Simulation summary

compound & symmetry & case & functional & RPA adsorption energy of CO [eV] \\
\hline
Ru2BeSi & Fm-3m & (110)-oriented surface & RPA, on RPBE's structures & -1.63 \\